DFT results

- amorphous InGaZnO4 generated with a cooling rate of 270 K/ps, In atom (neighbours O at 2.04, 2.12, 2.16, 2.20, 2.27 and 2.36 Å; nearest metal Ga at 3.11 Å), defect-free quenched configuration #5: r2SCAN (remark: not checked against measurements; a learned potential made the glass) In 1s XPS binding energy shift (initial-state approximation) referenced to the mean of all In sites in the defect-free film -0.22 eV
- Hf(NMe2)4 adsorbed on amorphous HfO2 with 6.7 OH per nm², associative (non-dissociative) adsorption at 0.84 nm⁻²: r2SCAN+rVV10 (remark: one small patch, and a learned potential made the glass; at best metastable, as a reacted form is lower in r2SCAN+rVV10; a bond of the surface opens) d_min(N_ads-Hf_surf) 2.33 Å, d_min(Hf_ads-O_surf) 2.13 Å, minimum H-bond length, surface O-H···N (H···acceptor distance) 1.87 Å, largest-magnitude change in Hf-N bond length on adsorption (signed) 0.226 Å, largest-magnitude change in C-N bond length on adsorption (signed) 0.019 Å